First-principles data

indium zinc oxide (amorphous, 1 In per 2 Zn), O atom (bonded to 1 In and 3 Zn; 3.74 Å from the defect) at interstitial H (charge -1; as a hydroxyl; nearest metals Zn at 2.5 Å, Zn at 2.5 Å, Zn at 2.6 Å, Zn at 2.6 Å and In at 2.7 Å) by LAK on r²SCAN geometries (remark: such values missed their lab check; a learned potential made the glass; it may ionize in a larger cell; metals trap two of the electrons, and in HSE06 such forms are almost never as stable as charge +1) → ¹⁷O NMR quadrupolar coupling parameter C_Q -3.31 MHz